r²SCAN ΔSCF on r²SCAN+rVV10 geometries predicts that an I atom (bonded to Hf, and to Ge of the surface; I-Hf 2.86 Å, I-surface Ge 2.92 Å; one of 2 alike) of intact adsorbed HfI4 on bare Ge(100) slab with p(2×2) dimer buckling (surface coverage 0.78 nm⁻²) (remark: its lab check passed, but had no case like this) has a core-level I 3d5/2 binding energy (from the vacuum level of the adsorbate-free surface, calibrated to one measured line) of 624.75 eV.
HSE06 ΔSCF on r²SCAN+rVV10 geometries gives an I atom (bonded to Ti, and to Hf of the surface; one of 3 alike) of intact adsorbed TiI4 on hydroxylated monoclinic HfO2 (-111) facet with 2.3 terminal OH and 2.3 μ-OH groups per nm² (surface coverage 0.76 nm⁻²) (remark: its lab check passed, but had no case like this; a bond of the surface opens) a core-level I 3d5/2 binding energy (from the vacuum level of the adsorbate-free surface, calibrated to one measured line) of 624.62 eV.